| formula | symmetry | functional | elastic constant (C44) [GPa] | elastic constant (C55) [GPa] | elastic constant (C66) [GPa] | elastic constant (C15) [GPa] | elastic constant (C25) [GPa] | elastic constant (C35) [GPa] |
|---|---|---|---|---|---|---|---|---|
| La4N2S3 | C2/m, #12 | r2SCAN+rVV10 | 35.6 | 17.9 | 51.7 | -22.6 | -14.9 | -13.4 |